With r2SCAN on r2SCAN+rVV10 geometries, we obtain for the adsorbed product of the step Et* → CH2=CH2* + H* (earlier: Et is adsorbed alone) on clean (111) surface of copper (surface coverage 1.14 nm⁻²) (remark: the product may have lower forms) a work function with the adsorbate present of 4.22 eV.